Compound  Case  Method  Remark  Result
a-SiO1.29N0.48  -  r2SCAN+rVV10  a learned potential made the glass  harmonic heat capacity at 100 K 0.221 kJ/(kg K); harmonic heat capacity at 150 K 0.373 kJ/(kg K); harmonic heat capacity at 200 K 0.506 kJ/(kg K); harmonic heat capacity at 250 K 0.620 kJ/(kg K); harmonic heat capacity at 300 K 0.717 kJ/(kg K); harmonic heat capacity at 400 K 0.865 kJ/(kg K)
amorphous Ta2O5  V on Ta's site, mean over sites  HSE06  this method failed its lab check; a learned potential made the glass  (2-/3-) CTL above the VBM 4.79 eV; (2-/3-) CTL below the CBM 0.10 eV
a-In2O3–ZnO–WO3 (49.3 mol% In2O3, 26.9 mol% ZnO, 23.9 mol% WO3)  -  r2SCAN with HSE06's shift  a learned potential made the glass  theoretical Tauc gap 3.126 eV; n at 633 nm 2.106
amorphous Ir40W60 alloy  -  r²SCAN  a learned potential made the glass  harmonic heat capacity at 500 K 0.131 kJ/(kg K); harmonic heat capacity at 600 K 0.132 kJ/(kg K)